Simulation summary

(Mg, Hf)-codoped wurtzite AlN (12.5% and 12.5% of cation sites, respectively) with the dopants ordered into continuous columns parallel to c, stress-free, Al36Mg6Hf6N48 cell, lowest unconstrained path found for polarization reversal in 48 formula units by HSE06 on r2SCAN+rVV10 geometries => calculated energy band gap (at the transition state) 4.37 eV
C-doped 2H-MoTe2 (P63/mmc) with 2.08% of Te sites substituted (5.4×10²⁰ cm⁻³), bulk layered crystal, periodic array of neutral dopants, at the undoped r2SCAN+rVV10 lattice, no spin-orbit coupling by r2SCAN on r2SCAN+rVV10 geometries (remark: not checked against measurements; one dopant per cell can't show mixed charge states) => number of mobile carriers per dopant in the bands of the host 0.00
α-Al2O3, nickel-on-aluminum substitution, charge -2, spin 1/2, about C1 symmetry, nucleus: O with 3 Al at 1.77 to 1.87 Å, 2.37 Å from the atom with the most spin by hybrid DFT (HSE06) => ¹⁷O hyperfine coupling (Axx + Ayy + Azz)/3 -0.19 MHz, ¹⁷O anisotropic HFCC A_aniso (A∥ = A_iso + 2A_aniso) -1.28 MHz, ¹⁷O quadrupolar coupling constant CQ 3.11 MHz, EFG asymmetry parameter η 0.56, net unpaired spin inside the atomic Voronoi polyhedron 0.001 electrons, p-orbital spin population in the atom's PAW sphere 0.002 electrons
Mo (space group Im-3m, #229), ordered alloy with Cr substituting for 1 of 16 Mo atoms, neutral Mo15Cr cell of symmetry Pm-3m, in tension along [100], other stresses relaxed by DFT (r2SCAN) (remark: run without spin, though a magnetic state lies lower at the highest stress) => interatomic distance for the most elongated Mo–Mo neighbor pair under 0% tensile strain 3.160 Å, interatomic distance for the most elongated Mo–Mo neighbor pair under 1% tensile strain 3.193 Å, interatomic distance for the most elongated Mo–Mo neighbor pair under 2.5% tensile strain 3.241 Å, interatomic distance for the most elongated Mo–Mo neighbor pair under 5% tensile strain 3.325 Å, interatomic distance for the most elongated Mo–Mo neighbor pair under 7.5% tensile strain 3.411 Å, interatomic distance for the most elongated Mo–Mo neighbor pair under 10% tensile strain 3.503 Å